r²SCAN+rVV10 run on cubic InGa₇Sb₈ in F4̄3m, single Ga ↔ In site swap, charge: 0 finished: site-exchange energy for two neighboring atoms = -0.18 eV
DFT (r2SCAN) run on Nb₂SnC MAX phase, single Nb ↔ Sn site swap, charge: 0 finished: site-exchange energy for two neighboring atoms = 4.35 eV
DFT (r2SCAN) run on cubic Ca₄Al₆O₁₂Te in I4̄3m, single Al ↔ Ca site swap, charge: 0 finished: site-exchange energy for two neighboring atoms = 3.58 eV
DFT (r2SCAN) run on orthorhombic SrCu₂O₃ in Cmmm, single Cu ↔ Sr site swap, charge: 0 (remark: ends as another defect, in which an exchanged atom lies far from the site that it was given) finished: site-exchange energy for two neighboring atoms = 2.60 eV
DFT (r2SCAN) run on tetragonal SrMgIn₃ in I4̄m2, single In ↔ Mg site swap, charge: 0 finished: site-exchange energy for two neighboring atoms = 0.19 eV
DFT (r2SCAN) run on orthorhombic Sr₂LaTa₃O₁₁ in Immm, single La ↔ Sr site swap, charge: 0 finished: site-exchange energy for two neighboring atoms = -0.23 eV
DFT (r2SCAN) run on triclinic In₄Sn₃O₁₂ in P1, single In ↔ Sn site swap, charge: 0 finished: site-exchange energy for two neighboring atoms = 0.00 eV
DFT (r2SCAN) run on orthorhombic ErCoC₂ in Amm2, single Co ↔ Er site swap, charge: 0 finished: site-exchange energy for two neighboring atoms = 6.93 eV
DFT (r2SCAN) run on monoclinic Ca₄Al₂Si₂O₁₁ in C2, single Al ↔ Si site swap, charge: 0 finished: site-exchange energy for two neighboring atoms = 1.63 eV
DFT (r2SCAN) run on cubic BeTe in F4̄3m, single Be ↔ Te site swap, charge: 0 finished: site-exchange energy for two neighboring atoms = 9.86 eV
r²SCAN+rVV10 run on monoclinic Te₃Cl₂ in P2₁/c, single Cl ↔ Te site swap, charge: 0 finished: site-exchange energy for two neighboring atoms = 1.48 eV
DFT (r2SCAN) run on L12 Pt3In in Pm-3m, In and Pt on each other's sites, charge: 0 finished: site-exchange energy for two neighboring atoms = 1.33 eV
DFT (r2SCAN) run on orthorhombic Sr₃Ru₂O₇ in Ccce, single Ru ↔ Sr site swap, charge: 0 finished: site-exchange energy for two neighboring atoms = 4.82 eV
DFT (r2SCAN) run on stannite Cu₂HgSnSe₄ in I4̄2m, single Cu ↔ Hg site swap, charge: 0 finished: site-exchange energy for two neighboring atoms = 0.19 eV
DFT (r2SCAN) run on orthorhombic Pt₃Ge₂ in Cmcm, single Ge ↔ Pt site swap, charge: 0 finished: site-exchange energy for two neighboring atoms = 1.38 eV
r²SCAN+rVV10 run on rhombohedral As₈Se₃ in R3̄m, single As ↔ Se site swap, charge: 0 finished: site-exchange energy for two neighboring atoms = 0.25 eV
DFT (r2SCAN) run on orthorhombic SrPd in Cmcm, single Pd ↔ Sr site swap, charge: 0 finished: site-exchange energy for two neighboring atoms = 4.14 eV
DFT (r2SCAN) run on tetragonal AlPO₄ in I4̄, single O ↔ P site swap, charge: 0 (remark: ends as another defect, in which an exchanged atom lies far from the site that it was given) finished: site-exchange energy for two neighboring atoms = 13.05 eV
DFT (r2SCAN) run on distorted perovskite SrHfS₃, single Hf ↔ Sr site swap, charge: 0 finished: site-exchange energy for two neighboring atoms = 2.64 eV
DFT (r2SCAN) run on hexagonal V₂CAs in P6₃/mmc, single As ↔ V site swap, charge: 0 finished: site-exchange energy for two neighboring atoms = 6.74 eV
r²SCAN+rVV10 run on monoclinic ZrSe₃ in P2₁/m, single Se ↔ Zr site swap, charge: 0 (remark: ends as another defect, in which an exchanged atom lies far from the site that it was given) finished: site-exchange energy for two neighboring atoms = 3.56 eV
DFT (r2SCAN) run on rutile-type PdF₂ in P4₂/mnm, single F ↔ Pd site swap, charge: 0 finished: site-exchange energy for two neighboring atoms = 4.41 eV
DFT (r2SCAN) run on B1 ScS, single S ↔ Sc site swap, charge: 0 finished: site-exchange energy for two neighboring atoms = 9.65 eV
DFT (r2SCAN) run on Li2ZnBr4 in Pnma, Li and Zn on each other's sites, charge: 0 finished: site-exchange energy for two neighboring atoms = 0.60 eV